Computed values

compound, space group, theory, ΔEf [eV atom⁻¹]
orthorhombic Ru2PtAl3, #65, PET-OMAD-S (machine-learned potential), -0.86
trigonal RbGeSbI6, #149, PBEsol, -0.78
Cs2CdSeS, Ima2, r2SCAN, -1.22
trigonal TaSi2C3, #156, PET-OMat-S (machine-learned potential), -0.02